Calculated properties

[DFT (PBEsol)] Pt₂Zr (space group #139): calculated band gap = 0.00 eV
[HSE06+D3(BJ)] Nb₂Te (space group #129): volume = 19.6 Å³ per atom
[DFT (r2SCAN)] LiAgGa2Te4 (space group I-4): lowest optical phonon at the zone centre (negative if imaginary) = 39.05 cm⁻¹
[MS1] NbPt₄ (space group #87): volume = 15.2 Å³ per atom
[hybrid DFT (HSE06)] Rb2AuCuSe2 (space group C2/m), on the lattice of Cs2AuCuSe2: calculated band gap = 2.33 eV
[DFT (r2SCAN)] ZnIn2SnN4 (space group I-4): density = 6.717 g/cm³, mean distance to the nearest neighbour = 2.086 Å, lattice constant a = 4.886 Å, lattice constant c = 9.728 Å, mean distance from the In site to its 4 nearest neighbours = 2.161 Å
[DFT (PBEsol)] Br₆RbScSn (space group #149): volume = 37.5 Å³ per atom
[PBEsol+DMFT] NbSi₂Ta₂Zr (space group #107): largest lasting moment of a d shell in the paramagnet = 0.066 μB, largest instantaneous moment of a d shell = 1.731 μB, mass enhancement of the quasiparticles = 1.028